Computed values

1. Si(100)-(2×1), with one Br on each dimer atom, etch step (*Si)2SiBr2 → the surface without it + SiBr2(g) (SiBr2 leaving; once the site has reacted with 1 Br2), 1.18 nm² cell: RPBE//r2SCAN+rVV10 (remark: r2SCAN+rVV10 missed its lab check on desorption; includes the strain of a crowded layer; one ligand starts as a bridge to another atom; other bonds change too) desorption energy of the gaseous reaction product -0.20 eV
2. dried amorphous SiO2, with strained, exposed Si and 1.4 free OH per nm², reaction O-H* + Si2Cl6 → O-Si(SiCl3)Cl2* + HCl (first ligand exchange; SiCl3 = trichlorosilyl), simulation box cross-sectional area: 1.45 nm2: HSE06-D3(BJ)//r2SCAN+rVV10 with a CCSD(T) cluster correction (remark: not checked against measurements; includes a rearrangement after desorption; one patch of a glass that a learned potential made) ΔE for desorption of the volatile product -0.31 eV